Simulation summary

RbCrI3(001) surface (space group C2/c), outermost layer Rb, subsurface 2 I, from the bulk band edges; hybrid DFT (HSE06); valence band maximum below the vacuum level 5.42 eV
GaCrTeO6(101) surface (space group P42nm), outermost layer O, subsurface Ga, from the bulk band edges; hybrid DFT (HSE06); valence band maximum below the vacuum level 7.89 eV